Computed values

Within r2SCAN, NiCo₁₀Fe (space group Pmm2) (under 20 GPa pressure) is found to have a net spin moment of 1.65 μB/atom.
CoBaO₂ (space group Cmme) was studied in PBEsol, where its net spin moment equals 0.00 μB/atom.
Within mBEEF, PtCr (space group P4/mmm) is found to have a net spin moment of 0.00 μB/atom.
Within r2SCAN, Nb₂CrTaC₄ (space group C2/m) is found to have a net spin moment of 0.23 μB/atom.
AlTi₂BaO₆ (space group Cm) (+2% [001] uniaxial strain, lateral dimensions fixed) was studied in r2SCAN, where its net spin moment equals 0.10 μB/atom.
Within PBEsol, FeSb₂O₆ (space group P3̄1m) (P3̄1m-ordered, unlike-pair fraction 33%) is found to have a net spin moment of 0.22 μB/atom.
Sn₂InNi₉ (space group P4/mmm) was studied in r2SCAN, where its net spin moment equals 0.10 μB/atom.
Within HSE06, CrRaS₂ (space group P4/nmm) (+3% biaxial strain parallel to (001)) is found to have a net spin moment of 1.00 μB/atom.
Al₂PtRh₂IrMn₂ (space group P4̄m2) (P4̄m2-ordered, unlike-pair fraction 100%) was studied in LDA, where its net spin moment equals 1.10 μB/atom.
CoBa₂O₂Cl₂ (space group I4/mmm) was studied in rev-vdW-DF2, where its net spin moment equals 0.36 μB/atom.
Within HSE06, PdCrP (space group P6̄2m) (parallel spin alignment) is found to have a net spin moment of 1.06 μB/atom.
Within r2SCAN, PtCo2Pd (space group P3m1) is found to have a net spin moment of 1.12 μB/atom.